gas-phase dissociative ionization e⁻ + ReO(NMe2) → Re(NMe2) + O⁺ + 2 e⁻ by r2SCAN-D4//ωB97X-D3(BJ) (remark: not checked against measurements) → 0 K thermochemical threshold energy 21.09 eV
gas-phase DEA reaction SiH2Br2 + e⁻ → SiHBr2⁻ + H by PBE0-D3(BJ)//ωB97X-D3(BJ) (remark: not checked against measurements) → 0 K thermochemical threshold energy 1.15 eV